First-principles data

According to HSE06, Fe<sub>2</sub>Co(11-20) [P-6m2, hexagonal] (film thickness 4.9 Å) has a density of electronic states g(E) within roughly 0.2 eV on either side of the Fermi level of 0.202 states/eV per atom, a spin polarisation near the Fermi level of -15.71 % and a largest atomic spin magnetic moment of 3.297 Bohr magnetons.
At the r2SCAN level, V<sub>2</sub>Pt<sub>3</sub>(110) [I4/mmm, tetragonal] (film thickness 5.7 Å) shows a density of electronic states g(E) within roughly 0.2 eV on either side of the Fermi level of 1.098 states/eV per atom.
At the HSE06 level, V<sub>2</sub>CGe(11-20) [R3m, rhombohedral] (film thickness 5.9 Å) shows a density of electronic states g(E) within roughly 0.2 eV on either side of the Fermi level of 0.391 states/eV per atom.
At the r2SCAN level, a (110) film of Rh5Ni (about 8 Å thick ({100} on the underlying cubic axes)) shows a density of electronic states g(E) within roughly 0.2 eV on either side of the Fermi level of 2.009 states/eV per atom.